formula & symmetry & case & theory & frequency of the lowest Γ-point optical mode (negative values denote imaginary frequencies) [cm-1] \\
\hline
rhombohedral Se & R-3, No. 148 & pressurized to 8 GPa & r2SCAN+D3(BJ) & 104.7 \\
NiPtMo2 & Cmmm, No. 65 & - & MACE-MPA-0 (machine-learned potential) & 65.59 \\
Sn4Au3 & C2/m, No. 12 & - & DFT-HSE06 & 26.23 \\
Ga4In3P6As & R3m, No. 160 & under biaxial strain of -3% in the (0001) plane & MACE-MPA-0+D3(BJ) (machine-learned potential) & 31.16 \\